Calculated properties

TiRhP [#216] by MS2 => mean atomic volume 15.7 Å³ per atom
Sr4N2ClI [#166], on the lattice of Ca4N2ClI by HSE06 hybrid DFT => calculated band-gap energy 2.52 eV